DFT results

formula  symmetry  theory  static permittivity
C2 N4 Sr1 Zn1  Ccce, #68  r²SCANh  10
B1 Ba1 F1 O4 Ti1  P1, #1  r²SCAN  10
Mg2 O8 W3  P6₃mc, #186  r²SCAN  10
O6 Po1 Ti2  C2/c, #15  r²SCANh  43